When the (110) surface of V2CrCo (space group P4/mmm) (4.1 Å film) is calculated with r2SCAN (remark: doubtful), the density of electronic states g(E) within roughly 0.2 eV on either side of the Fermi level is 0.895 states/eV per atom, the near-EF spin polarization is -17.43 % and the maximum spin magnetic moment on a single atom is 2.483 Bohr magnetons.
When a (001) film of indium selenide In2Se (approximately 9 Å thick, with Tl on the outermost In sites) is calculated with r2SCAN, the density of electronic states g(E) within roughly 0.2 eV on either side of the Fermi level is 0.203 states/eV per atom.
When the (110) surface of CrMn2Ga (space group P4/mmm) (8.0 Å film) is calculated with PBEsol (remark: doubtful), the density of electronic states g(E) within roughly 0.2 eV on either side of the Fermi level is 0.870 states/eV per atom, the near-EF spin polarization is -34.31 % and the maximum spin magnetic moment on a single atom is 2.241 Bohr magnetons.
When Sn5As4P (space group I4/mmm) is calculated with r2SCAN-L (remark: doubtful), the density of electronic states g(E) within roughly 0.2 eV on either side of the Fermi level is 0.418 states/eV per atom.
We ran PBEsol on a (110) slab of hafnium molybdenum platinum silicide Hf2MoPtSi2 (space group Pmc21) (10.1 Å slab) and found that its density of electronic states g(E) within roughly 0.2 eV on either side of the Fermi level is 0.698 states/eV per atom.
When intermetallic WCoNi2 (space group I4/mmm) is calculated with HSE06 (remark: doubtful: the cells may be in different spin or electronic states, so their differences needn't come from the stated change), the density of electronic states g(E) within roughly 0.2 eV on either side of the Fermi level is 0.445 states/eV per atom.
We ran WC on the (110) intermetallic Mo8Ru surface (space group I4/mmm) (6.6 Å slab) and found that its density of electronic states g(E) within roughly 0.2 eV on either side of the Fermi level is 1.282 states/eV per atom.
We ran PBEsol on the (110) surface of Nb4Mo (space group I4/m) (15.4 Å film) and found that its density of electronic states g(E) within roughly 0.2 eV on either side of the Fermi level is 1.040 states/eV per atom.
We ran PBEsol on the (11-20) surface of MoAs (space group P-6m2) (5.0 Å film) and found that its density of electronic states g(E) within roughly 0.2 eV on either side of the Fermi level is 0.458 states/eV per atom.
When intermetallic ZrRuIn (space group Cmcm) is calculated with r2SCAN+SOC, the density of electronic states g(E) within roughly 0.2 eV on either side of the Fermi level is 0.648 states/eV per atom.
When the (110) surface of AgCu3 (space group P4/mmm) (7.6 Å film) is calculated with r2SCAN (remark: doubtful), the density of electronic states g(E) within roughly 0.2 eV on either side of the Fermi level is 0.242 states/eV per atom.
We ran r2SCAN on the (11-20) intermetallic CaYPt4In2 surface (space group P-6m2) (4.5 Å slab) and found that its density of electronic states g(E) within roughly 0.2 eV on either side of the Fermi level is 0.489 states/eV per atom.
When intermetallic MnAuAg (space group I4mm) is calculated with r2SCAN, the density of electronic states g(E) within roughly 0.2 eV on either side of the Fermi level is 0.334 states/eV per atom, the Fermi-surface average of vF is 8.098 10⁵ m/s, the near-EF spin polarization is -19.60 % and the maximum spin magnetic moment on a single atom is 4.232 Bohr magnetons.
When the (10-10) surface of MgAu4Zn2Al (space group R-3m) (6.5 Å film) is calculated with PBEsol+D3(BJ), the density of electronic states g(E) within roughly 0.2 eV on either side of the Fermi level is 0.334 states/eV per atom.
When a (100) slab of lanthanum tin selenide La2SnSe5 (space group Pbam) (12.1 Å slab) is calculated with r2SCAN+SOC, the density of electronic states g(E) within roughly 0.2 eV on either side of the Fermi level is 0.105 states/eV per atom.
When the (010) double perovskite Y2CoMnO6 surface (8.3 Å slab) is calculated with PBEsol, the density of electronic states g(E) within roughly 0.2 eV on either side of the Fermi level is 0.396 states/eV per atom, the near-EF spin polarization is -53.88 % and the maximum spin magnetic moment on a single atom is 2.939 Bohr magnetons.
We ran r2SCAN on the (100) intermetallic IrAu2Zn5 surface (space group I4/mmm) (4.0 Å slab) and found that its density of electronic states g(E) within roughly 0.2 eV on either side of the Fermi level is 0.307 states/eV per atom.
We ran r2SCAN+rVV10 on the (10-10) surface of VFeSb (space group P63/mmc) (11.3 Å film) and found that its density of electronic states g(E) within roughly 0.2 eV on either side of the Fermi level is 0.840 states/eV per atom, its near-EF spin polarization is -0.36 % and its maximum spin magnetic moment on a single atom is 3.179 Bohr magnetons.
We ran PBEsol on the (100) LaPtBN surface (space group P4/nmm) (9.5 Å slab) (remark: doubtful) and found that its density of electronic states g(E) within roughly 0.2 eV on either side of the Fermi level is 0.434 states/eV per atom.
We ran r2SCAN+D3(BJ) on the (010) Mo2SiGe3 surface (space group Cm) (9.8 Å slab) and found that its density of electronic states g(E) within roughly 0.2 eV on either side of the Fermi level is 0.534 states/eV per atom.
When the (001) intermetallic Cr4Ni surface (space group Fmmm) (9.9 Å slab) is calculated with N12, the density of electronic states g(E) within roughly 0.2 eV on either side of the Fermi level is 1.257 states/eV per atom.
When the (110) surface of TaCo2Al (space group Fm-3m) (8.3 Å film) is calculated with r2SCAN, the density of electronic states g(E) within roughly 0.2 eV on either side of the Fermi level is 0.564 states/eV per atom, the near-EF spin polarization is -3.26 % and the maximum spin magnetic moment on a single atom is 1.155 Bohr magnetons.
We ran r2SCAN on the (10-10) intermetallic PdAuIn2 surface (space group P-3m1) (3.6 Å slab) (remark: doubtful) and found that its density of electronic states g(E) within roughly 0.2 eV on either side of the Fermi level is 0.471 states/eV per atom.
We ran r2SCAN on a (10-11) film of intermetallic AgCu2Sn4 (roughly 7 angstroms thick, using the ordered phase's crystallographic axes) and found that its density of electronic states g(E) within roughly 0.2 eV on either side of the Fermi level is 0.373 states/eV per atom.
When the (010) intermetallic Ti6WAl5 surface (space group Cmmm) (18.5 Å slab) is calculated with r2SCAN, the density of electronic states g(E) within roughly 0.2 eV on either side of the Fermi level is 0.932 states/eV per atom.
When a (010) slab of scandium rhodium cobalt germanide Sc3RhCo2Ge3 (space group Amm2) (5.5 Å slab) is calculated with r2SCAN+rVV10, the density of electronic states g(E) within roughly 0.2 eV on either side of the Fermi level is 0.618 states/eV per atom, the near-EF spin polarization is -21.87 % and the maximum spin magnetic moment on a single atom is 1.720 Bohr magnetons.
When the (110) intermetallic Sc2RuNi surface (space group Fm-3m) (4.4 Å slab) is calculated with r2SCAN (remark: doubtful), the density of electronic states g(E) within roughly 0.2 eV on either side of the Fermi level is 0.591 states/eV per atom.
We ran HSE06 on the (100) intermetallic Ti5ZnGa2 surface (space group I4/mmm) (4.0 Å slab) and found that its density of electronic states g(E) within roughly 0.2 eV on either side of the Fermi level is 0.731 states/eV per atom.
We ran PBEsol on the (10-10) intermetallic ScTiNi surface (space group P-62m) (3.6 Å slab) and found that its density of electronic states g(E) within roughly 0.2 eV on either side of the Fermi level is 1.297 states/eV per atom, its near-EF spin polarization is 45.08 % and its maximum spin magnetic moment on a single atom is 0.565 Bohr magnetons.
When the (101) intermetallic YGa6 surface (space group P4/nbm) (4.6 Å slab) is calculated with HISS (remark: doubtful), the density of electronic states g(E) within roughly 0.2 eV on either side of the Fermi level is 0.483 states/eV per atom.
When a (100) slab of calcium manganese iron germanide CaMnFeGe2 (space group I-4m2) (7.7 Å slab) is calculated with PBEsol, the density of electronic states g(E) within roughly 0.2 eV on either side of the Fermi level is 0.619 states/eV per atom, the near-EF spin polarization is -23.73 % and the maximum spin magnetic moment on a single atom is 2.932 Bohr magnetons.
When intermetallic PtPdZn4 (space group C2/m) is calculated with r2SCAN+SOC, the density of electronic states g(E) within roughly 0.2 eV on either side of the Fermi level is 0.269 states/eV per atom.